Calculated properties

| crystal | space group | system | theory | remark | binding energy for single-H insertion [eV] | ΔV on adding one H atom [Å^3] | M$_{tot}$(host cell + one H atom) − M$_{tot}$(host cell) [Bohr magnetons] |
|---|---|---|---|---|---|---|---|
| Sm-Bi compound SmBi | Fm$\bar{3}$m | interstitial hydrogen | r2SCAN+rVV10 | 4f moments left out | -0.79 | -0.9 | 0.00 |